amorphous InGaZnO4, In atom (neighbours O at 2.00, 2.11, 2.17, 2.24 and 2.25 Å; nearest metal Ga at 3.09 Å; 2.81 Å from the defect) at interstitial H (charge +1; as a hydroxyl; nearest metals Zn at 2.4 Å, Ga at 2.5 Å, In at 2.8 Å, In at 2.9 Å and Zn at 2.9 Å) / HSE06 on r2SCAN geometries (remark: such values missed their lab check, which had only other elements; a learned potential made the glass; includes a lasting rearrangement of the glass) / ¹¹⁵In quadrupole coupling C_Q (eQV_zz/h) -284 MHz / quadrupolar asymmetry parameter η_Q 0.72